First-principles data

Task: estimate the DFT (r2SCAN) result for Lu substituting for Ti in B2 TiCo (Pm-3m) (1 in 16) (remark: doubtful: two programs disagree under PBEsol).
Answer: total magnetic moment per cell 13.45 μB

Task: estimate the PBEsol+SOC result for a neutral vacant Al site (site 2 of 3) in ordered In$_{0.2}$Ga$_{0.2}$Al$_{0.6}$P (#1) (calculated in a cell of 40 atoms) (remark: doubtful: the moment doesn't fit the electron count, so bands are partly filled on this k-mesh).
Answer: total magnetic moment per cell 1.529 μB, largest atomic spin magnetic moment 0.183 μB and maximum absolute site-resolved orbital moment m$_{orb}$ 0.001 μB